Computed values

Formula & Symmetry & Method & Result \\
\hline
Br5 Nd3 S2 & Pnma & r²SCAN+rVV10 and r²SCAN & hole Frohlich coupling 4.87; hole polaron binding 118 meV; mean longitudinal polar phonon 22 meV \\
La2ScInO6 & P21/c & r²SCAN & hole Frohlich coupling 3.04; hole polaron binding 203 meV; hole polaron mass 2.3 m_e; mean longitudinal polar phonon 64 meV \\
Ca1 Sn4 Te5 & Immm & r²SCAN+rVV10 and r²SCAN & hole Frohlich coupling 0.279; hole polaron binding 4.0 meV; hole polaron mass 0.074 m_e; mean longitudinal polar phonon 14 meV \\
Cu1 N1 S1 Zr1 & R$\bar{3}$m & r²SCAN & hole Frohlich coupling 0.977; hole polaron binding 51 meV; hole polaron mass 1.3 m_e; mean longitudinal polar phonon 51 meV \\
F6 Ge2 Zn1 & C2/c & r²SCAN+rVV10 and r²SCAN & hole Frohlich coupling 6.50; mean longitudinal polar phonon 40 meV \\
Be1 Cu2 Se4 Si1 & I$\bar{4}$2m & r²SCAN & hole Frohlich coupling 0.336; hole polaron binding 16 meV; hole polaron mass 0.64 m_e; mean longitudinal polar phonon 48 meV \\
Al1 Mo1 O7 V1 & Pnma & r²SCAN & hole Frohlich coupling 5.33; hole polaron binding 440 meV; mean longitudinal polar phonon 76 meV \\
LaAgOTe & P4/nmm & r²SCAN & hole Frohlich coupling 1.42; hole polaron binding 49 meV; hole polaron mass 0.69 m_e; mean longitudinal polar phonon 34 meV \\
Cl4 Cs2 O2 U1 & C2/m & r²SCAN+rVV10 and r²SCAN & hole Frohlich coupling 13.4; mean longitudinal polar phonon 20 meV \\
InBS2 & R-3m & r²SCAN & hole Frohlich coupling 2.68; hole polaron binding 46 meV; hole polaron mass 1.6 m_e; mean longitudinal polar phonon 17 meV \\
Cu1 La2 S4 & P2$_1$/c & r²SCAN & hole Frohlich coupling 2.41; hole polaron binding 63 meV; hole polaron mass 2.1 m_e; mean longitudinal polar phonon 25 meV \\
As1 Ga1 Ge1 S1 & P3m1 & r²SCAN+rVV10 and r²SCAN & hole Frohlich coupling 0.308; hole polaron binding 12 meV; hole polaron mass 0.43 m_e; mean longitudinal polar phonon 38 meV \\